According to TASK on r2SCAN+rVV10 geometries, 2H-MoSe2 (P63/mmc) with Sn on 4.17% of the Mo sites (6.7×10²⁰ cm⁻³) (bulk layered crystal, periodic array of neutral dopants, at the undoped r2SCAN+rVV10 lattice, no spin-orbit coupling) (remark: not checked against measurements) has an energy of the conduction valley at 0.25 of the way from K to H relative to the band edge (undoped host) of 0.032 eV and a depth of the valence valley at K below the valence band edge (undoped host) of 0.330 eV.

At the PBEsol on r2SCAN geometries level, a Re atom occupying a Si lattice site in cubic Mo$_3$Si (molybdenum silicide) (space group Pm-3n) (remark: not checked against measurements) shows a solution energy (against bulk Re and bulk Si) of 2.18 eV.

At the HSE06 on r2SCAN geometries level, an O atom (bonded to 1 Ga and 3 Zn; 3.58 Å from the defect) at an O vacancy holding one H (charge +1; as H on metal; the missing O was bonded to 2 Ga and 1 Zn; nearest metals Ga at 1.8 Å, Zn at 2.0 Å, Ga at 2.8 Å, Ga at 3.5 Å and Ga at 3.6 Å) in amorphous Ga-Zn-O with Ga:Zn = 1:1 (remark: such values missed their lab check; a learned potential made the glass; the sign means little, as η is near 1) shows a quadrupole coupling C_Q of ¹⁷O of -3.67 MHz.

At the RPBE level, single Mn adatom, θ-TaN(0001) with full NH coverage in place of the next N (unreacted with the surface) (remark: the same calculation in r2SCAN+rVV10 missed its lab check; rests on an intact structure that is metastable against reacting with the surface; an idealized termination) shows a binding energy against the free atom (positive if bound) of 1.76 eV.

At the RPBE on rescaled rev-vdW-DF2 geometries level, subsurface H interstitial in Ni-terminated δ-Ni$_2$Si(100) (b < a < c, H adlayer at 9.6 nm⁻² (5/cell), most weakly held adatom, most stable site in the 2.15–4.3 Å depth range, coadsorbed atoms left on the surface) (remark: the same calculation in rev-vdW-DF2 missed its lab check on pure metals; reference state: metastable, as a structure with two adatoms bonded lies lower) shows an energy relative to H on the surface of 1.05 eV.

At the r2SCAN+rVV10//rev-vdW-DF2 level, the reaction AlH3(N(CH3)3)* → AlH2(N(CH3)3)* + H* on Al/Ni-terminated NiAl(110) precovered with 1.2 iPr-dad per nm² (1.64 nm² cell, iPr-dad: 1,4-diisopropyl-1,4-diazabutadiene) (remark: the same calculation in rev-vdW-DF2 missed its lab check on clean surfaces' barriers; the clean surface's cell may differ in width) shows an energy of the transition state less that on the clean surface, both relative to the gas of 0.07 eV.

At the r2SCAN level, Al on Sc's site next to N on O's site in cubic Sc2O3 (space group Ia-3) (charge 0, C1 symmetry) shows a bond length N-Al (at the defect) of 1.976 Å, a mean distance from Al to 4 O neighbours (for the defect's Al) of 1.976 Å and a net spin moment of 1 μB.

According to r2SCAN+rVV10, the reaction Si-N + CH3OH → Si-OCH3 + H-N of one molecule with one Si-N bond in Si$_{40}$O$_{40}$N$_{18}$C$_{10}$H$_{14}$ model of amorphous SiOCN with 11 at.% hydrogen (at the TS, attacked Si[2O, 2N] on a representative 1.72 Å bond, leaving N[3Si] at 122° and 127° to the bond) (remark: the glass is a bond-switching model; other bonds change too; the attacked bond doesn't fully break) has an imaginary wavenumber with the rest of the glass held still of 1161 cm-1, a distance from the attacked Si to the leaving N of 1.86 Å, a distance from the attacked Si to the molecule's O of 1.99 Å, a distance from the molecule's O to the transferred H of 1.25 Å and a distance from the leaving N to the transferred H of 1.29 Å.

According to HSE06 on r2SCAN geometries, Mg-doped Si (Fd-3m, 7.7×10²⁰ cm⁻³, 1.56 at.% substitutional Mg) (neutral dopants in a periodic supercell, undoped r2SCAN lattice parameters, without SOC) (remark: not checked against measurements; its carriers are neither clearly free nor bound) has a magnetic moment per dopant of 2 μB, a magnetic moment on Mg of 0.06 μB and a magnetic moment on Mg's neighbors of 0.42 μB.

At the DD-r2SCAN level, a vacant Ga site adjacent to a Fe atom occupying a Ga lattice site in GaN (gallium nitride) (total magnetic moment 6 μB for q = -2 and 5 μB for q = -3, metastable configuration at q = -3) (remark: the spin is unsure) shows a mass-weighted displacement ΔQ between the charge states (-2/-3) of 1.66 amu^½ Å and a largest displacement of an atom between the charge states (-2/-3) of 0.11 Å.

According to r2SCAN+rVV10, the band of the C-H stretch of CH3 bonded to N (mixed with the antisymmetric C-H stretch of CH3 bonded to N; the higher in wavenumber of 2 such; 2 modes per cell) at the reacting site before the step N-Hf(NH2)(NMe2)2* + NH3 → N-Hf(NH2)2(NMe2)* + HNMe2 (earlier: Hf(NMe2)4 binds at N-H and loses NMe2 as HNMe2, then NH3 replaces the grafted group's NMe2 with NH2, releasing HNMe2) on (0001)-oriented β-Si$_3$N$_4$ with 6.0 NH$_2$ and 6.0 NH surface species per nm² (supercell cross-section 1.5 nm²) (remark: such values missed their lab check in r2SCAN+rVV10) has a harmonic wavenumber (intensity-weighted mean) of 3071 cm-1, an anharmonic wavenumber (Morse estimate) of 2937 cm-1 and a harmonic wavenumber with D in place of H of 2269 cm-1.

At the harmonic transition-state theory on rev-vdW-DF2 level, the reaction RuCl2(CO)3* → RuCl2(CO)2* + CO* on Ru(0001) precovered with 11.8 Si per nm² (1.02 nm² cell) (remark: this method missed its lab check on clean surfaces' barriers; the surface itself rearranges; an adsorbed state may be short-lived; it may split as it lands; the layer has a lower arrangement that the search missed; the barrier may be too high, as the path starts above the reactants' lowest state; the layer rearranges into a lower form than its reference; may be too fast, as any rise to the separated fragments isn't counted) shows a log10 of the forward rate constant in s⁻¹ (200 °C) of 1.7, a log10 of the forward rate constant in s⁻¹ (300 °C) of 3.7 and a log10 of the forward rate constant in s⁻¹ (400 °C) of 5.1.

According to PBEsol, interstitial B at the coincidence interface of Al3Sc(111) with Si-terminated 3C-SiC(111) (one solute per 1.16 nm² of interface, lattice-matched at 4:13 surface cells with a 13.9° twist, mismatch strain of 4.1% and 4.1% taken up by SiC) (remark: not checked against measurements; an idealized interface, with no sites tried inside the SiC) has a segregation energy from an interstitial site in bulk Al3Sc (negative if bound) (most stable site) of -0.80 eV.

According to DD-r2SCAN + one-dimensional multiphonon theory with HSE06 coupling, a N atom occupying an O lattice site adjacent to a Mg atom occupying a Zn lattice site in monoclinic InGaZnO$_4$ (indium gallium zinc oxide) (space group P2/m) (no cation disorder, O site with first shell of 2 Ga + 2 Zn at mean distance 2.03 Å, net spin moment 1 μB in charge state 0 and 0 μB in charge state -1) (remark: the pair isn't bound at some charges; from an extrapolated curve; other routes probably dominate; depends on where the coupling is taken; such values missed their lab check badly, and real capture can be far faster) has a direct multiphonon capture cross-section at 300 K (hole capture at charge -1) of 5.3e-19 cm².

At the r2SCAN+rVV10 level, the band of the bend of CH bonded to three Si (mixed with the scissor of AsH2 bonded to Si; 3 modes per cell) at the reacting site after the step AsH3(g) → AsH2* + H* (at the two atoms of one dimer (bare Si and bare C)) on adsorbate-free Si(001)-(2x1) (supercell cross-section 2.4 nm²) (remark: the product may have lower forms) shows a harmonic wavenumber (intensity-weighted mean) of 959 cm-1 and a harmonic wavenumber with D in place of H of 718 cm-1.

According to r2SCAN+rVV10, the reaction O-GaEt2* + O3 → O-GaEt(OOOEt)* (oxidant's insertion; following O-H* + GaEt3 → O-GaEt2* + C2H6; the grafted Ga is bonded to one O and one OH of the surface) on β-phase Ga$_2$O$_3$(010) surface after hydroxylation, with areal densities of 5.8 nm⁻² for terminal OH and 5.8 nm⁻² for bridging OH (periodic surface cell, 1.37 nm²) has a zero-point correction to the reaction energy (from the separated reactants to the product) of 0.16 eV.